Crystal	Symmetry	System	Theory	Volume [Å³/atom]
CNTiV	R3m	at 7.5 GPa	GGA-PBEsol	8.9